SnGa<sub>5</sub>Ba<sub>5</sub> [P-6m2, no. 187], under biaxial strain of +2.4% in the (0001) plane
functional: rev-vdW-DF2
average DOS within approximately ±0.4 eV of the Fermi level: 0.418 states/eV per atom

In<sub>4</sub>Rh<sub>6</sub>NbTi [Cmmm, no. 65]
functional: PBEsol
remark: doubtful: it relaxed to a cell whose proportions differ from the given one's by over 8%
average DOS within approximately ±0.4 eV of the Fermi level: 0.679 states/eV per atom
energy difference ΔE with respect to the I4/mmm ordered configuration: -1.384 meV atom⁻¹

Rh<sub>2</sub>USi<sub>2</sub> [Fmmm, no. 69]
functional: PBEsol
average DOS within approximately ±0.4 eV of the Fermi level: 1.494 states/eV per atom
largest on-site spin moment: 1.692 μ_B
measured: Rh2USi2 (ThCr2Si2 type, I4/mmm): ordered moment 2 μB (for U)

Al<sub>6</sub>Ru<sub>5</sub> [Immm, no. 71]
functional: optB88-vdW
average DOS within approximately ±0.4 eV of the Fermi level: 0.722 states/eV per atom

GaCr<sub>4</sub>Te<sub>4</sub>Se<sub>4</sub> [F-43m, no. 216], lattice fixed to that of Mo<sub>4</sub>GaTe<sub>4</sub>Se<sub>4</sub>
functional: LDA
average DOS within approximately ±0.4 eV of the Fermi level: 0.640 states/eV per atom

CrBiTe2 [R-3m], at 4.5 GPa
functional: optPBE-vdW
average DOS within approximately ±0.4 eV of the Fermi level: 0.497 states/eV per atom
largest on-site spin moment: 2.555 μ_B

Sn<sub>2</sub>VHfS<sub>8</sub> [P3m1, no. 156], opposite spins on successive (10-10) layers
functional: r²SCAN+D3(BJ)
average DOS within approximately ±0.4 eV of the Fermi level: 0.228 states/eV per atom
largest on-site spin moment: 1.249 μ_B

Co<sub>7</sub>Nb<sub>6</sub> mu phase, uniaxial strain ε = +1% along [0001]
functional: PBEsol
average DOS within approximately ±0.4 eV of the Fermi level: 1.295 states/eV per atom
spin polarization around the Fermi energy: -0.71 %
energy difference ΔE with respect to the unstrained lattice: 1.336 meV atom⁻¹
uniaxial normal stress (compression negative): 3.015 GPa

V5S6 [P-31c]
functional: r²SCAN
average DOS within approximately ±0.4 eV of the Fermi level: 0.705 states/eV per atom

Al<sub>2</sub>Co<sub>8</sub>TiW [P3m1, no. 156]
functional: PBEsol
average DOS within approximately ±0.4 eV of the Fermi level: 1.261 states/eV per atom
spin polarization around the Fermi energy: -9.38 %
largest on-site spin moment: 0.777 μ_B

orthorhombic NiTiSi, uniaxial strain ε = -2% along [100]
functional: OFR2
average DOS within approximately ±0.4 eV of the Fermi level: 0.528 states/eV per atom

NiCo<sub>2</sub>Ti<sub>3</sub> [C2/c, no. 15], -2.25% uniaxial deformation along [001], cell otherwise fixed
functional: PBEsol
average DOS within approximately ±0.4 eV of the Fermi level: 0.715 states/eV per atom
energy difference ΔE with respect to the unstrained lattice: 7.127 meV atom⁻¹
uniaxial normal stress (compression negative): -7.277 GPa

MoTa<sub>3</sub>Se<sub>8</sub> [Imm2, no. 44], +1% uniaxial deformation along [100], cell otherwise fixed
functional: rev-vdW-DF2
average DOS within approximately ±0.4 eV of the Fermi level: 0.616 states/eV per atom
energy difference ΔE with respect to the unstrained lattice: 0.919 meV atom⁻¹
uniaxial normal stress (compression negative): 1.518 GPa

Pb<sub>3</sub>Si<sub>4</sub>C<sub>5</sub> [P3m1, no. 156]
functional: r²SCAN
average DOS within approximately ±0.4 eV of the Fermi level: 0.254 states/eV per atom

HfTaNb2S8 (hafnium tantalum niobium sulfide) [C2/m, monoclinic], biaxially strained by +2% in the (100) plane
functional: HSE06+D3(BJ)
average DOS within approximately ±0.4 eV of the Fermi level: 0.310 states/eV per atom

AlCr<sub>2</sub>TiC<sub>2</sub> [P6<sub>3</sub>/mmc, no. 194], shear strain of +2.25% between the [11-20] and [0001] directions
functional: r²SCAN
average DOS within approximately ±0.4 eV of the Fermi level: 0.508 states/eV per atom
spin polarization around the Fermi energy: 31.06 %
largest on-site spin moment: 1.568 μ_B